First-principles data

At the DFT-HSE06 level, Heusler ZrPd<sub>2</sub>In shows an electronic density of states near the Fermi level (within about 0.2 eV) of 0.549 states/eV per atom and a Fermi-surface average of v<sub>F</sub> of 4.844 10⁵ m/s.

According to DFT-PBEsol, CuPt-ordered GaAlAs<sub>2</sub> ((0001) biaxial strain, ε = +0.75%) has a computed energy band gap of 0.7 eV.

According to WC, La4Ga3Si5 in Cm has a computed energy band gap of 0.0 eV.

According to DFT-r2SCAN, Ge7 S1 Te6 in R-3m, No. 166 (with the lattice vectors of Sn<sub>7</sub>STe<sub>6</sub>) has a ⟨d<sub>NN</sub>⟩ of 3.132 Å and an average of the 6 shortest interatomic distances from the Ge site of 3.145 Å.

According to DFT-HSE06, Al2 In2 N1 P3 in Amm2, No. 38 has a heat of formation of -0.4 eV per atom.

According to DFT-r2SCAN, Cu1 Rb1 Te1 in P6<sub>3</sub>/mmc, No. 194 has a volume per atom of 31 Å³ per atom.

At the DFT-r2SCAN level, CdHg2Zn2Se5 in R3m (remark: without LO-TO splitting) shows an ω<sub>max</sub>(Γ) of 223 cm^-1.

At the PET-MAD-S 1.6 (machine-learned potential) level, Al3 Ga1 In1 N5 in R3m, No. 160 shows a heat of formation of -1.1 eV per atom.

At the PET-OMat-S (machine-learned potential) level, As4 In4 S1 Zn1 in R3m, No. 160 (with the lattice vectors of ZnIn<sub>4</sub>P<sub>4</sub>S) shows a softest optical mode frequency at q = 0 (negative if unstable) of 24.23 cm^-1.

According to DFT-HSE06, Al1 Cd4 In1 Si2 Sr2 in C2, No. 5 has a volume per atom of 24 Å³ per atom.

According to rev-vdW-DF2, B3 N2 Sb1 in P3m1, No. 156 has an electronic density of states near the Fermi level (within about 0.2 eV) of 0.164 states/eV per atom.

At the HSE03 level, Ni1 Ti1 Zr1 in P4/nmm, No. 129 shows a softest optical mode frequency at q = 0 (negative if unstable) of 64.31 cm^-1.

At the DFT-PBEsol level, Br1 H4 I1 Li1 Na1 O2 in Pm, No. 6 shows a heat of formation of -1.3 eV per atom.

According to DFT-HSE06, SrCa5S6 in C2/m has a volume per atom of 24 Å³ per atom.

According to HISS, La1 Mg2 Nb1 O6 in R3, No. 146 has a volume per atom of 12 Å³ per atom.

At the HSEsol level, Al2 C2 Nb1 Zr3 in P3m1, No. 156 shows an electronic density of states near the Fermi level (within about 0.2 eV) of 0.260 states/eV per atom.

At the DFT-HSE06 level, Cu2 Hf3 Rh4 Zr3 in I4/mmm, No. 139 shows an electronic density of states near the Fermi level (within about 0.4 eV) of 0.584 states/eV per atom and a maximum phonon frequency at Γ (simulation cell) of 194.0 cm^-1.

According to DFT-r2SCAN, keutschite (AgCu<sub>2</sub>AsS<sub>4</sub>) has a lattice parameter a of 5.530 Å, a lattice parameter c of 10.18 Å, a volumetric mass density of 4.676 g/cm^3 and a ⟨d<sub>NN</sub>⟩ of 2.287 Å.

According to DFT-r2SCAN, rubidium hexafluorotantalate(V) in Fm-3m, No. 225 (-1% strain applied along the [001] axis) has a volumetric mass density of 3.032 g/cm^3, a ⟨d<sub>NN</sub>⟩ of 2.014 Å, a distance from tantalum to the closest atom in its first coordination shell of 1.906 Å, a distance from Ta to its farthest first-shell neighbor of 1.907 Å and a strain averaged over the two transverse directions of 0.058 %.

At the DFT-PBEsol level, Cs2 I4 Se1 in I4/mmm, No. 139 ((001) biaxial strain, ε = -2.4%) (remark: without LO-TO splitting) shows an ω<sub>max</sub>(Γ) of 155 cm^-1.

At the SCAN+rVV10 level, cesium tetrahydroaluminate in F-43m, No. 216 shows a volume per atom of 20 Å³ per atom.

According to DFT-PBEsol, Nb2TiSiC4 in P3m1 (+3% shear strain between [1-100] and [0001]) has an electronic density of states near the Fermi level (within about 0.2 eV) of 0.408 states/eV per atom, an energy difference ΔE with respect to the unstrained lattice of 2.091 meV per atom and a shear stress of 1.886 GPa.

According to AM05, Al1 In1 Sb2 in R3m, No. 160 (remark: doubtful: it includes the strain energy of another functional's geometry) has a ΔE (vs. P-4m2 phase) of 5.36 meV per atom.

At the PET-OMAD-S (machine-learned potential) level, Li6YLuSb4 in C2/m shows a volume per atom of 20 Å³ per atom.